DFT results

[RPBE//r2SCAN+rVV10] amorphous SiO2 with 4.1 F per nm², ligand transfer F* + Si(CH3)4 → CH3* + SiF(CH3)3, which hands CH3 to a top Si atom (originally bonded to 3 O and 1 F), 1.45 nm² cell (remark: r2SCAN+rVV10 missed its lab check on barriers; one patch of a glass that a learned potential made): activation energy from the adsorbed state = 2.57 eV, transition-state energy relative to the separated reactants = 3.04 eV, E_TS − E_products(ads) = 1.63 eV, highest overall barrier between any state and a later state, with the desorption step counted = 3.04 eV
[r2SCAN+rVV10] otherwise clean Si (001)-2×1 surface with −1.5% in-plane lattice strain, reaction Cl* + H* → HCl(g) (recombinative desorption) at the two atoms of one dimer (Si-Cl and Si-H), lateral cell area of 2.29 nm² (remark: this method missed its lab check on barriers; no saddle was found): E_a = 2.89 eV